DFT results

Task: estimate the transition-state theory on optB88-vdW//r2SCAN+rVV10 result for the reaction N-H* + CoCp2 → N-Co(C5H5)* + CpH (CoCp2 = bis(cyclopentadienyl)cobalt) on amorphous Si3N4 with 4.3 NH2 and 4.3 NH per nm² (1.16 nm² cell, gas at 10 Pa) (remark: r2SCAN+rVV10 missed its lab check on sticking probabilities; a lower path may exist; a spin crossing wasn't calculated; its edge-sharing tetrahedra may be unusually reactive; one patch of a glass that a learned potential made; the slab has a lower form).
Answer: Arrhenius activation energy E$_a$ with the adsorbed state as initial state, T = 250 °C 1.24 eV, log10 k$_{fwd}$ (k$_{fwd}$ in s⁻¹, adsorbed reactant) at 250 °C -0.5, log k$_b$ (base 10, backward reaction, s⁻¹) at 250 °C 5.6 and lg of the reactive collision probability at the surface at 250 °C -13.8

Q: What does transition-state theory on r2SCAN+rVV10 give for the reaction O-H* + RuO4 → O-RuO3(OH)* on OH-terminated 4H-SiC(0001) (one OH per surface Si atom) (0.98 nm² surface unit cell, gas-phase pressure of 10 Pa) (remark: this method missed its lab check on sticking probabilities; a higher saddle may lie on the way; an electron probably moves on adsorption; on the hexagonally stacked one of this polytype's two terraces; the path was followed in a higher electronic state)?
A: The Arrhenius activation energy E$_a$ with the adsorbed state as initial state, T = 250 °C is 1.28 eV, the log10 of the prefactor of the reaction from the adsorbed state in s⁻¹ at 250 °C is 11.6, the log10 k$_{fwd}$ (k$_{fwd}$ in s⁻¹, adsorbed reactant) at 250 °C is -0.7 and the base-10 logarithm of the per-site forward rate in s⁻¹ at 250 °C, assuming no reverse reaction is -8.9.

Q: What does transition-state theory on rev-vdW-DF2//r2SCAN+rVV10 give for the reaction Hf(MeCp)2Me(OMe) → C14H19HfO* + H* (by C-H scission; Hf(MeCp)2Me(OMe) = methoxo(methyl)bis(methylcyclopentadienyl)hafnium) at a full inhibitor layer of trimethoxy(propyl)silane (bound by Si(nPr)(OMe)3 → SiC5H13O2* + CH2O* + ½ H2; 2.0 per nm²) on bare tungsten(110) (1.48 nm² surface unit cell, gas-phase pressure of 10 Pa) (remark: not checked against measurements; the reference layer relaxed to a lower form; with estimated vibrations)?
A: The Arrhenius activation energy E$_a$ with the adsorbed state as initial state, T = 250 °C is 1.78 eV, the log10 k$_{fwd}$ (k$_{fwd}$ in s⁻¹, adsorbed reactant) at 250 °C is -6.5 and the lg of the reactive collision probability at the surface at 250 °C is -16.6.

Q: What does transition-state theory on HSE06-D3(BJ)//r2SCAN+rVV10 give for the reaction O-H* + MoO2Cl2 → O-MoO2Cl* + HCl at a full inhibitor layer of bis(dimethylamino)dimethylsilane (bound by SiMe2(NMe2)2 + H* → SiC4H12N* + C2H7N; 2.1 per nm²), less one molecule per cell, on amorphous SiO$_2$ surface with an OH density of 4.1 nm⁻² (1.45 nm² surface unit cell, gas-phase pressure of 10 Pa) (remark: not checked against measurements; a higher saddle may lie on the way; an unconfirmed saddle; one patch of a glass that a learned potential made; the reference layer relaxed to a lower form; the slab has a lower form; with estimated vibrations)?
A: The Arrhenius activation energy E$_a$ with the adsorbed state as initial state, T = 400 °C is 0.81 eV, the log10 k$_{fwd}$ (k$_{fwd}$ in s⁻¹, adsorbed reactant) at 400 °C is 7.1, the log k$_b$ (base 10, backward reaction, s⁻¹) at 400 °C is 11.5 and the lg of the reactive collision probability at the surface at 400 °C is -5.5.

Task: estimate the transition-state theory on ωB97M-V//r2SCAN+rVV10 result for the reaction O-H* + GaMe3 → O-GaMe2* + CH4 (GaMe3 = trimethylgallium) on amorphous Al2O3 with 7.2 OH per nm² (1.11 nm² cell, gas at 10 Pa) (remark: r2SCAN+rVV10 missed its lab check on sticking probabilities; includes a surface proton's move; one patch of a glass that a learned potential made; the slab has a lower form).
Answer: Arrhenius activation energy E$_a$ with the adsorbed state as initial state, T = 250 °C 0.49 eV and log10 k$_{fwd}$ (k$_{fwd}$ in s⁻¹, adsorbed reactant) at 250 °C 8.2

Q: What does transition-state theory on optB88-vdW//r2SCAN+rVV10 give for the reaction HfCp(OMe)3 → C8H13HfO3* + H* (by C-H scission; HfCp(OMe)3 = (cyclopentadienyl)trimethoxohafnium) at a full inhibitor layer of (dimethylamino)trimethylsilane (bound by SiMe3(NMe2) → SiC5H14N* + ½ H2; 1.9 per nm²) on bare ruthenium(0001) (1.57 nm² surface unit cell, gas-phase pressure of 10 Pa) (remark: not checked against measurements; the inhibitors move aside, over an unknown barrier; with estimated vibrations)?
A: The Arrhenius activation energy E$_a$ with the adsorbed state as initial state, T = 250 °C is 1.07 eV, the log10 k$_{fwd}$ (k$_{fwd}$ in s⁻¹, adsorbed reactant) at 250 °C is -1.9, the log k$_b$ (base 10, backward reaction, s⁻¹) at 250 °C is 5.9 and the lg of the reactive collision probability at the surface at 250 °C is -14.4.

Q: What does transition-state theory on ωB97M-V//r2SCAN+rVV10 give for the reaction C3H9OSi* + H2O → C3H10OSi + OH* at a full inhibitor layer of (diethylamino)trimethylsilane (bound by SiMe3(NEt2) + H* → SiC3H9* + C4H11N; 2.5 per nm²) on amorphous HfO$_2$ surface with an OH density of 6.7 nm⁻² (1.19 nm² surface unit cell, gas-phase pressure of 10 Pa) (remark: r2SCAN+rVV10 missed its lab check on layers' densities and losses; one patch of a glass that a learned potential made)?
A: The Arrhenius activation energy E$_a$ with the adsorbed state as initial state, T = 250 °C is 0.72 eV, the log10 k$_{fwd}$ (k$_{fwd}$ in s⁻¹, adsorbed reactant) at 250 °C is 5.1, the log k$_b$ (base 10, backward reaction, s⁻¹) at 250 °C is 12.1 and the lg of the reactive collision probability at the surface at 250 °C is -4.5.

Task: estimate the transition-state theory on r2SCAN+rVV10 result for the reaction Ru(tmm)(CO)3 → Ru(tmm)(CO)2* + CO* (Ru(tmm)(CO)3 = tricarbonyl(trimethylenemethane)ruthenium) at a full inhibitor layer of acetylacetone (enol) (bound by Hacac → C5H7O2* + ½ H2; 2.7 per nm²), less one molecule per cell, on bare Cu(111) (1.48 nm² cell, gas at 10 Pa) (remark: not checked against measurements; an unconfirmed saddle; the inhibitors move aside, over an unknown barrier; with estimated vibrations).
Answer: Arrhenius activation energy E$_a$ with the adsorbed state as initial state, T = 250 °C 0.52 eV, log10 of the prefactor of the reaction from the adsorbed state in s⁻¹ at 250 °C 13.1, log10 k$_{fwd}$ (k$_{fwd}$ in s⁻¹, adsorbed reactant) at 250 °C 8.1, log k$_b$ (base 10, backward reaction, s⁻¹) at 250 °C 4.6 and base-10 logarithm of the per-site forward rate in s⁻¹ at 250 °C, assuming no reverse reaction 4.2

Q: What does transition-state theory on r2SCAN+rVV10 give for the reaction [O]* + MoO2Cl2 → Cl* + [O]MoO2Cl* at a full inhibitor layer of butanoic acid (bound by nPrCOOH → C4H7O* + O* + ½ H2; 3.9 per nm²) on bare molybdenum(110) (1.54 nm² surface unit cell, gas-phase pressure of 10 Pa) (remark: not checked against measurements; with estimated vibrations)?
A: The Arrhenius activation energy E$_a$ with the adsorbed state as initial state, T = 400 °C is 0.73 eV, the log10 of the prefactor of the reaction from the adsorbed state in s⁻¹ at 400 °C is 13.2, the log10 k$_{fwd}$ (k$_{fwd}$ in s⁻¹, adsorbed reactant) at 400 °C is 7.8, the log k$_b$ (base 10, backward reaction, s⁻¹) at 400 °C is 3.8 and the base-10 logarithm of the per-site forward rate in s⁻¹ at 400 °C, assuming no reverse reaction is 3.5.

Q: What does transition-state theory on r2SCAN+rVV10 give for the reaction TiI4 → TiI3* + I* on bare TiN(100) surface (1.16 nm² surface unit cell, gas-phase pressure of 10 Pa) (remark: this method missed its lab check on sticking probabilities)?
A: The Arrhenius activation energy E$_a$ with the adsorbed state as initial state, T = 250 °C is 0.75 eV, the log10 of the prefactor of the reaction from the adsorbed state in s⁻¹ at 250 °C is 13.0, the log10 k$_{fwd}$ (k$_{fwd}$ in s⁻¹, adsorbed reactant) at 250 °C is 5.9, the log k$_b$ (base 10, backward reaction, s⁻¹) at 250 °C is 11.6 and the base-10 logarithm of the per-site forward rate in s⁻¹ at 250 °C, assuming no reverse reaction is 4.0.